[r²SCAN] ZrMoCo4 (F-43m): mean density of states in a window of roughly ±0.2 eV centred on E_F = 1.598 states/eV per atom, polarization-averaged intraband plasma energy = 3.068 eV, direction-averaged ρλ = 10.21 10⁻¹⁶ Ω m²
[LDA] MoTi3N4 (Pmmm, no. 47): mean density of states in a window of roughly ±0.2 eV centred on E_F = 0.514 states/eV per atom
[GGA-PBEsol] WCuIrRh (I-4m2, no. 119): mean density of states in a window of roughly ±0.2 eV centred on E_F = 0.434 states/eV per atom, mean magnitude of the group velocity on the Fermi surface = 5.772 10⁵ m/s, Voigt–Reuss–Hill shear modulus = 127.2 GPa, VRH-averaged elastic modulus E = 335.2 GPa, elastic stiffness c11 = 398.1 GPa, elastic stiffness c12 = 246.1 GPa
[MS-B86bl] WRuIr2 (P4/mmm, no. 123), on the lattice of WRuNi2: mean density of states in a window of roughly ±0.2 eV centred on E_F = 0.418 states/eV per atom, mean magnitude of the group velocity on the Fermi surface = 6.299 10⁵ m/s
[WC] CaZnAl (F-43m): mean density of states in a window of roughly ±0.2 eV centred on E_F = 0.966 states/eV per atom, mean magnitude of the group velocity on the Fermi surface = 3.213 10⁵ m/s
[LAK] TaCu3 (Pm-3m), on the lattice of TaCo3: mean density of states in a window of roughly ±0.2 eV centred on E_F = 1.234 states/eV per atom, mean magnitude of the group velocity on the Fermi surface = 2.664 10⁵ m/s
[r2SCAN+SOC] W3Ti (Fm-3m, no. 225) (remark: doubtful): mean density of states in a window of roughly ±0.2 eV centred on E_F = 0.792 states/eV per atom
[LDA (VWN)] PdNi2Al (P4/mmm, no. 123), at 5 GPa: mean density of states in a window of roughly ±0.2 eV centred on E_F = 1.015 states/eV per atom, mean magnitude of the group velocity on the Fermi surface = 2.450 10⁵ m/s, spin polarization near the Fermi level = -21.89 %, maximum atom-resolved spin moment = 0.218 μ_B
[r²SCAN] AuGeAs2 (C2/m, no. 12), +1% biaxial strain in the (100) plane: mean density of states in a window of roughly ±0.2 eV centred on E_F = 0.308 states/eV per atom, mean magnitude of the group velocity on the Fermi surface = 9.173 10⁵ m/s, E_strained − E_unstrained = 1.889 meV per atom, mean in-plane stress (negative in compression) = 1.465 GPa
[OFR2] Ba2ScTiO6 (Fm-3m): mean density of states in a window of roughly ±0.2 eV centred on E_F = 0.676 states/eV per atom
[GGA-PBEsol] CaPdAlSi2 (I-4m2, no. 119), +1.2% biaxial strain in the (100) plane: mean density of states in a window of roughly ±0.2 eV centred on E_F = 0.220 states/eV per atom, E_strained − E_unstrained = 3.100 meV per atom, mean in-plane stress (negative in compression) = 2.387 GPa
[rev-vdW-DF2] orthorhombic CoP: mean density of states in a window of roughly ±0.2 eV centred on E_F = 0.552 states/eV per atom
[r2SCAN+SOC] CaCu2C2 (Fddd, no. 70), on the lattice of CaRu2C2: mean density of states in a window of roughly ±0.2 eV centred on E_F = 0.547 states/eV per atom
[HSE] Co2NiAl (P4/mmm, no. 123), at 12 GPa: mean density of states in a window of roughly ±0.2 eV centred on E_F = 0.205 states/eV per atom, spin polarization near the Fermi level = -8.44 %, maximum atom-resolved spin moment = 1.829 μ_B
[HSE] BaZnGe (P63/mmc, no. 194): mean density of states in a window of roughly ±0.2 eV centred on E_F = 0.120 states/eV per atom
[GGA-PBEsol] LaRuSi (P4/nmm): mean density of states in a window of roughly ±0.2 eV centred on E_F = 0.728 states/eV per atom, Voigt–Reuss–Hill shear modulus = 42.75 GPa, VRH-averaged elastic modulus E = 108.8 GPa, elastic stiffness c11 = 193.4 GPa, elastic stiffness c12 = 80.12 GPa, elastic stiffness c13 = 40.01 GPa